WO₃ [R-3c], in the unit cell of TeO₃ | DFT-PBE (remark: without LO-TO splitting) | highest phonon wavenumber at q = 0 (without LO–TO splitting) 1029 cm-1